| Compound | Symmetry | Theory | Remark | Result |
|---|---|---|---|---|
| Cd₂TeS | #122 | r2SCAN and r2SCAN+rVV10 | signs depend on the cell's orientation | electronic part of the linear electro-optic coefficient r41 3.16 pm/V; electronic part of the linear electro-optic coefficient r63 3.20 pm/V |
| InGa₃O₆ | #8 | r²SCAN | signs depend on the cell's orientation | electronic part of the linear electro-optic coefficient r31 -0.07 pm/V; electronic part of the linear electro-optic coefficient r21 0.05 pm/V; electronic part of the linear electro-optic coefficient r51 0.11 pm/V; electronic part of the linear electro-optic coefficient r33 -0.13 pm/V; electronic part of the linear electro-optic coefficient r13 0.13 pm/V; electronic part of the linear electro-optic coefficient r11 0.66 pm/V |
| TaMnFeGe | #216 | r²SCAN | signs depend on the cell's orientation | electronic part of the linear electro-optic coefficient r41 0.08 pm/V |
| LiInP2O7 | P21 | r²SCAN | signs depend on the cell's orientation | electronic part of the linear electro-optic coefficient r43 -0.02 pm/V; electronic part of the linear electro-optic coefficient r63 -0.10 pm/V; electronic part of the linear electro-optic coefficient r22 0.13 pm/V; electronic part of the linear electro-optic coefficient r61 -0.02 pm/V; electronic part of the linear electro-optic coefficient r32 -0.02 pm/V; electronic part of the linear electro-optic coefficient r12 -0.02 pm/V |
| MgAl₂Te₄ | #121 | r2SCAN and r2SCAN+rVV10 | signs depend on the cell's orientation | electronic part of the linear electro-optic coefficient r63 1.83 pm/V; electronic part of the linear electro-optic coefficient r41 1.94 pm/V |
| ZnGeTeO₆ | #149 | r²SCAN | signs depend on the cell's orientation | electronic part of the linear electro-optic coefficient r22 0.28 pm/V; electronic part of the linear electro-optic coefficient r41 0.00 pm/V |
| Sr7CaPt2O12 | R32 | r²SCAN | signs depend on the cell's orientation | electronic part of the linear electro-optic coefficient r11 -0.11 pm/V; electronic part of the linear electro-optic coefficient r41 0.00 pm/V |
| tetragonal Na₃PS₄ | #114 | r²SCAN | signs depend on the cell's orientation | electronic part of the linear electro-optic coefficient r63 2.44 pm/V; electronic part of the linear electro-optic coefficient r41 2.47 pm/V |
| MgGaAlS₄ | #82 | r²SCAN | signs depend on the cell's orientation | electronic part of the linear electro-optic coefficient r41 1.53 pm/V; electronic part of the linear electro-optic coefficient r63 1.58 pm/V; electronic part of the linear electro-optic coefficient r51 -0.02 pm/V; electronic part of the linear electro-optic coefficient r13 -0.02 pm/V |
| KCu₂VS₄ | #40 | r²SCAN | signs depend on the cell's orientation | electronic part of the linear electro-optic coefficient r23 1.90 pm/V; electronic part of the linear electro-optic coefficient r33 0.98 pm/V; electronic part of the linear electro-optic coefficient r42 1.48 pm/V; electronic part of the linear electro-optic coefficient r51 -0.70 pm/V; electronic part of the linear electro-optic coefficient r13 -0.84 pm/V |
| wurtzite CdS | - | r2SCAN and r2SCAN+rVV10 | signs depend on the cell's orientation | electronic part of the linear electro-optic coefficient r33 -1.74 pm/V; electronic part of the linear electro-optic coefficient r13 0.93 pm/V; electronic part of the linear electro-optic coefficient r51 0.91 pm/V |
| GaAl₃N₄ | #8 | r²SCAN | signs depend on the cell's orientation | electronic part of the linear electro-optic coefficient r51 0.06 pm/V; electronic part of the linear electro-optic coefficient r11 0.30 pm/V; electronic part of the linear electro-optic coefficient r13 0.06 pm/V; electronic part of the linear electro-optic coefficient r21 0.00 pm/V; electronic part of the linear electro-optic coefficient r33 0.02 pm/V; electronic part of the linear electro-optic coefficient r62 0.00 pm/V |